- tetragonal CaBeGe [P4/nmm]: r²SCAN formation energy -0.45 eV/atom
- cubic CoCu7Ga8Al8 [F-43m]: r²SCAN ratio of the second-greatest to the greatest of the three principal plasma energies 1, share of sunlight that a flat surface absorbs 28 %, transmittance of daylight through a film 10 nm thick 31 %, plasmonic quality −ε1/ε2 at 633 nm 0.46, reflectance at 633 nm 57 %, contrast of the reflectance between polarisations at 633 nm 0 points
- orthorhombic Mg2ZnN2 [Ibca]: r²SCAN calculated least direct gap 1.38 eV
- tetragonal CdBe3Te4 [I-42m], carriers: holes: PBEsol, with HSE06's band energies acoustic phonons' share of the holes' resistance, to the nearest 5% 5 %, holes' density-of-states mass on HSE06's bands 0.33 mₑ
- tetragonal ZnGa2GeP4 (100) surface [I-4]: r²SCAN surface energy 1.04 J/m2
- cubic Si15C16P [I-43m]: r²SCAN density 3.26 g/cm³, energy above competing phases 34 meV/atom, cohesive energy 6.35 eV/atom, states at Fermi level 0.06 per eV per atom
- trigonal CuPS [P31]: r²SCAN+rVV10 magnetic moment 0.00 μB/atom
- LaPaO4 [I41/amd]: DD-r²SCANH with spin-orbit coupling excess of the least direct gap over the band gap by DD-r2SCANH 0.04 eV
- orthorhombic CuSi2 [Cmce]: optB86b-vdW magnetic moment 0.00 μB/atom
- tetragonal ordered GaSb0.5P0.5 [I-42d]: r²SCAN lattice thermal conductivity in its best direction at 300 K by the Boltzmann equation in r2SCAN 28.56 W/(m K)
- cubic Ti3Ni2Ga [Fd-3m]: r²SCAN, from the Fermi surface mean plasma frequency 1.71 eV
- rhombohedral NiTiO3 (nickel titanium oxide) [R3c]: r²SCAN density 5.14 g/cm³, energy above competing phases -4 meV/atom, cohesive energy 6.04 eV/atom [expt.: NiTiO3 (hexagonal, R-3): density = 5 g/cm³ (298 K)]
- cubic Cu3Ti2Ta2O12 [Pn-3]: r²SCANh calculated band gap 2.65 eV
- tetragonal ordered AuCd0.75Zn0.25 [P4/mmm]: r²SCAN volume 18.0 Å³/atom
- triclinic Sn17Ge2 [P1]: HSEsol calculated band gap 0.19 eV
- orthorhombic DyAlWO6 [Pna21]: HSE06 (remark: 4f levels left out) calculated band gap 4.81 eV